{"compound": "InAsS4", "space_group": "I-4", "system": "Zn substituting for In, 1 in 5", "method": "TM", "remark": "doubtful: the moment doesn't fit the electron count, so bands are partly filled on this k-mesh", "net spin moment of the cell [μB]": 0.696, "largest spin moment on one atom [μB]": 0.053}